Simulation summary

Calculations on the (112) facet of Cu$_{2}$Te$_{3}$ in C2/m with optB86b-vdW yield a work function φ of 5.00 eV. Calculations on the (100) surface of Cu2ZnSiTe2Se2 in C2 with DFT-r2SCAN yield an ionization potential (IP) of 4.73 eV.